Computed values

[B3LYP-D4/C-PCM with no outer waters] [TiO(C2H4O2)(OH)2]²⁻ anion in water, distorted square pyramidal, singlet, ligand bound by 2 alcohol O; ligand, in any protonation state: ethylene glycol: shortest bond length from Ti to the ligand's alcohol O = 1.992 Å, longest bond length from Ti to the ligand's alcohol O = 2.014 Å, d(Ti–O_oxo) = 1.704 angstrom, shortest Ti–O(hydroxo) bond distance = 1.958 angstrom, longest Ti–O(hydroxide) bond length = 1.974 angstrom
[optB88-vdW//rev-vdW-DF2] splitting of SiH(CH3)3* into SiH(CH3)2* and CH3* on the (110) face of molybdenum with preadsorbed bromine at 5.3 × 10¹⁴ cm⁻², periodic surface cell of 1.12 square nanometres (remark: the same calculation in rev-vdW-DF2 missed its lab check on clean surfaces' barriers; the layer rearranges into a higher form than its reference, and a lower one may exist; only an estimate, as no saddle converged): barrier height from the adsorbed reactant to the transition state = 0.86 eV
[binary-encounter-Bethe (BEB) theory on Hartree-Fock orbitals with an ωB97M-V threshold] gaseous ZnEt(OtBu), name: (tert-butoxo)(ethyl)zinc (remark: not checked against measurements): total electron ionization cross section at 10 eV = 0.107 Å²
[r2SCAN on HSE06 geometries] HfSiO4 (I41/amd), La on Hf's site next to Y on Hf's site, charge 0, spin 1, about C1 symmetry, nucleus: Hf with 8 O at 2.03 to 2.29 Å, 2.09 Å from the atom with the most spin (remark: the defect's images may have set the spin's place): integrated spin magnetization in the atom's Voronoi volume = -0.011 electrons
[TASK] interstitial H near the interface of HfO2 on GaN(0001), 2.5 Å into the GaN from interface 1, the Ga face, (0001), of GaN against HfO2, bonded to 1 N at charge +1, bonded to 3 Ga at charge -1 (remark: one site in one model; a metastable level in HSE06; the same calculation in HSE06 missed its lab check): trap energy ET − EV for the 0/-1 transition, with respect to the GaN valence band = 1.35 eV
[rev-vdW-DF2//r2SCAN+rVV10] hydroxylated monoclinic ZrO2(-111), with 2.3 terminal OH, 2.3 bridging OH and 2.3 H2O per nm², reaction O-H* + Ti(OiPr)4 → O-Ti(OiPr)3* + iPrOH (first ligand exchange), 1.33 nm² cell (remark: r2SCAN+rVV10 missed its lab check on barriers; the path ends above the lowest product, and the step's own rise may be far lower): overall kinetic barrier for reaction and desorption (largest cumulative climb between any state and a later one) = 1.29 eV
[DFT (r2SCAN)] amorphous InZnO_x (In/Zn = 1/2), H atom (neighbours Zn at 1.76 Å (which has 3 O), Zn at 1.94 Å (3 O), In at 2.10 Å (5 O); nearest O at 2.68 and 2.69 Å) at an O vacancy holding two H (charge +2; as one H on metal and a hydroxyl; the missing O was bonded to 1 In and 3 Zn; nearest metals Zn at 1.9 Å, Zn at 2.0 Å, In at 2.2 Å, Zn at 2.2 Å and Zn at 2.8 Å) (remark: such values missed their lab check, which had only other elements; a learned potential made the glass): ²H quadrupolar coupling constant (C_Q) = 0.031 MHz, quadrupole asymmetry parameter η = 0.83
[LC-ωPBE-D3(BJ)/SMD//B3LYP-D4] Ge-Ge bond scission of the native-oxide-covered Ge model cluster Ge(OGeH3)2(GeH3)-GeH3 by HF2⁻ in water, reactants plus 3 explicit H2O, etchant conc. 1 M, direct non-adduct route (remark: this method missed its lab check; no saddle was found, so a constrained structure stands in for it): ΔG(TS1) vs. separated reactants (Ge-F forms, Ge-Ge breaks, 25 °C) = 133.9 kJ/mol